crystal & symmetry & theory & calculated widest gap near the Fermi level [eV] & calculated gap between filled and empty levels [eV] \\
\hline
CdHg3ZnS5 & Cm & HISS+SOC & 1.302 & 1.302 \\